Simulation summary

According to r²SCAN, YScNi2Si4 [Amm2] has an ε_2^inter(0.5 eV) of 45, an ε_2^inter(0.75 eV) of 23, an ε_2^inter(1 eV) of 18, an ε_2^inter(1.25 eV) of 17, an ε_2^inter(1.5 eV) of 17 and an ε_2^inter(2 eV) of 18.

At the r²SCAN level, NiRhPd [Cm] shows a volume per atom of 13 Å³/atom.

According to r²SCAN, La5Gd3O12 [P1] has a number of 4f electrons per gadolinium atom in filled states of 7.1, a DOS-weighted average of E − E_VBM over occupied Gd 4f states of -2.01 eV, a number of 2p electrons per oxygen atom in filled states of 4.8 and a DOS-weighted average of E − E_VBM over occupied O 2p states of -1.27 eV.

At the r2SCAN shifted to the HSE06 gap level, Na2AlSi3O8(OH) [P-1] shows a photon energy at which the direct absorption coefficient reaches 1 μm⁻¹ of 7.10 eV, a calculated absorption onset energy minus bandgap of 0.58 eV, a photon energy at which the direct absorption coefficient reaches 10 μm⁻¹ of 8.21 eV, a direct-transition absorption coefficient α(589 nm) of 0.00 per μm and a theoretical maximum power conversion efficiency of a 0.5 μm thick solar cell from direct absorption of 0.0 %.

According to r²SCAN, YFe3 [P63/mmc] has an average net Bader charge per Y atom of 1.50 e and an average net Bader charge per Fe atom of -0.50 e.

According to r²SCAN, SrScPO [Pmc2_1] (remark: elastically unstable) has a single-crystal elastic constant C11 of 84.8 GPa, a single-crystal elastic constant C12 of 60.4 GPa, a single-crystal elastic constant C13 of 36.2 GPa, a single-crystal elastic constant C22 of 61.0 GPa, a single-crystal elastic constant C23 of 30.3 GPa and a single-crystal elastic constant C33 of 133 GPa.

At the r²SCAN level, the 99Ru Mössbauer spectrum of Ru5PdAl6 [Immm] shows an average isomer shift relative to Ru metal of -0.43 mm/s.

According to r²SCAN, ordered Rb0.25K0.5Li0.25H [Cmcm] has an energy separation ΔE to the next valence band of 0.00 eV.

According to r2SCAN+rVV10 shifted to the HSE06 gap, MgSe [I4/m] has a photon energy at which the direct absorption coefficient reaches 1 μm⁻¹ of 3.84 eV, a calculated absorption onset energy minus bandgap of 0.10 eV, a photon energy at which the direct absorption coefficient reaches 10 μm⁻¹ of 4.78 eV, a direct-transition absorption coefficient α(589 nm) of 0.00 per μm and a theoretical maximum power conversion efficiency of a 0.5 μm thick solar cell from direct absorption of 0.2 %.

According to r²SCAN, Er3Ni19B10 [C2/m] has a partial DOS of Er 5d states at E_F per eV and Er atom of 0.30, a partial DOS of Ni 3d states at E_F per eV and Ni atom of 0.60 and a partial DOS of B 2p states at E_F per eV and B atom of 0.28.

At the r²SCAN level, RuTaO4 [I4_1md] shows an ε′(633 nm) of 8.2 and an ε_2 at 633 nm of 0.55.

According to r2SCAN+rVV10, Tl3GdBr6 [P2_1/c] has a formation energy relative to the convex hull of 35 meV per atom, a cohesive energy E_c of 3.44 eV/atom, a mass density of 5.97 g/cm³ and a formation enthalpy with spin-orbit coupling of -1.364 eV/atom.

At the r2SCAN+rVV10 level, Sn3As4 [C2/m] shows an enthalpy of formation of 0.0 eV/atom.

According to r²SCAN, Pd2RhSb [P4/mmm] has an unscreened free-carrier plasma energy ħω_p of 2.56 eV, a minimum unscreened plasma energy over polarizations of 2.39 eV, a lowest bulk plasmon energy of 14.31 eV, a total solar absorptance of an opaque surface of 38 %, a luminous transmittance T_lum for a 10 nm thin film of 14 % and a width of the photon-energy range with hyperbolic dispersion of 0.00 eV.

According to r²SCAN, Ba8Cu2Ag [C2/m] has a nearest-neighbour bond length d(Ba–Cu) of 3.17 Å and a nearest-neighbour bond length d(Ba–Ag) of 3.19 Å.

According to r²SCAN, Mg8ZnGa2 [C2/m] (remark: metallic, and in good metals electrons carry most of the heat) has a Pugh ratio (K/G) of 2.29, a v_l of 4.97 km/s, a shear-wave speed c_s of 2.61 km/s, an average sound speed v_avg of 2.92 km/s, a θ_D of 319 K and a lower limit of lattice thermal conductivity of 0.76 W/(m·K).

At the r2SCAN + SOC level, K2PdI2Br2 [Pmm2] shows a valence-band spin splitting Δ_v of 0.00 meV and a magnitude of the conduction-band spin splitting of 0.00 meV.

According to r2SCAN+rVV10 shifted to the HSE06 gap, AcMgSnBr [R-3m] has a calculated absorption onset energy minus bandgap of 0.39 eV, a photon energy at which the direct absorption coefficient reaches 10 μm⁻¹ of 1.79 eV, a direct-transition absorption coefficient α(589 nm) of 23 per μm and a theoretical maximum power conversion efficiency of a 0.5 μm thick solar cell from direct absorption of 21.4 %.

At the r2SCAN+rVV10 level, the 119Sn Mössbauer spectrum of RbPuSnS3 [P21/m] shows a quadrupole splitting ΔE_Q of Sn of 1.12 mm/s and a main component V_zz of the EFG tensor at Sn of -13.6 ×10²¹ V/m².

At the r²SCAN level, LaNi4Ge2 [I4/mcm] shows an ε_2^inter(3 eV) of 14 and an ε_2^inter(5 eV) of 8.6.

At the r²SCAN level, Ca8PdPt2 [Cm] shows a bandgap calculated with spin–orbit coupling (SOC) of 0.00 eV.

At the r²SCAN level, Sc4Zn2Ga5 [P2/m] shows a wavelength of the dip in reflectivity of 540 nm and a reflectance at the local minimum of the reflection spectrum of 48 %.

According to r2SCAN shifted to the HSE06 gap, LiBaCuF6 [P312] has a long-wavelength limit of the optical refractive index n_∞ of 1.55, an optical dielectric constant of 2.39, a refractive index at 589 nm of 1.57, a birefringence in the long-wavelength limit of 0.007, a birefringence at 589 nm of 0.007 and an Abbe number of 27.

At the r²SCAN level, Sc4Ir7Si6 [Im-3m] shows a Fermi-level density of states g(E_F) in the presence of SOC of 0.40 per eV per atom and a cohesive energy with SOC of 6.33 eV/atom.